RhAlMo$_{2}$ (Cmmm, orthorhombic)
functional: PET-OMat-S (machine-learned potential)
enthalpy of formation: -0.2 eV/atom

Zn$_{2}$Pb$_{2}$STe$_{2}$Se (Pm, monoclinic)
functional: TPSSh
theoretical E$_{g}$: 1.2 eV

iodyl fluoride (Cc, monoclinic)
functional: RS-DDH
theoretical E$_{g}$: 4.3 eV

RuTaBaAs$_{2}$ (I-4m2, tetragonal)
functional: DFT (r2SCAN)
phonon-limited basal-plane resistivity at 300 K: 62.25 μΩ cm
phonon-limited electrical resistivity ρ$_{c}$ at 300 K: 539.4 μΩ cm
EPC constant λ: 0.734
average distance an electron travels between collisions at 300 K: 2.754 nm